Simulation summary

We ran MACE-MPA-0 (machine-learned potential) on ordered Al0.5In0.5BN2 (P3m1, no. 156) (2 + 2 superlattice) and found that its formation enthalpy is -0.4 eV atom⁻¹.

When SnSiGe2 (P3m1) is calculated with SCAN (remark: doubtful: it includes the strain energy of another functional's geometry), the formation enthalpy is 0.1 eV atom⁻¹.

We ran PET-OMAD-S+D3(BJ) (machine-learned potential) on ordered MoSSe0.75Te0.25 (Pm, no. 6) and found that its formation enthalpy is -0.8 eV atom⁻¹.

We ran GGA-PBEsol on PbSiCSn (Pmn21, no. 31) and found that its formation enthalpy is 0.2 eV atom⁻¹.